Calculated properties

Within r2SCAN+rVV10, the etch step *Zn + *OH + HBr(g) → *Zn-Br + H2O(g) (HBr turning OH into H2O) on hydroxylated wurtzite ZnO(10-10), with 3.0 terminal OH, 3.0 bridging OH and 3.0 H2O per nm² (1.34 nm² cell) is found to have an equilibrium length of the product's new Zn-Br bond of 2.38 Å.